DFT results

[DFT (r2SCAN)] Zr6PdZn [Pm-3]: modulus of elasticity in shear = 28 GPa, E = 78 GPa
[DFT (r2SCAN)] NbVSnC [P-3m1]: compression modulus = 155 GPa